Simulation summary

1. wurtsalt ZnZrN2 [P3m1], (01-12) surface: r2SCAN meta-GGA surface energy per unit area 1.42 J m-2